PbSn7Te8 (lead tin telluride) (space group Pmmm, #47) by r²SCAN+rVV10 => G-modulus 31 GPa, tensile modulus 76 GPa
L11 PtCu (space group R-3m) by r2SCAN meta-GGA => G-modulus 82 GPa, tensile modulus 219 GPa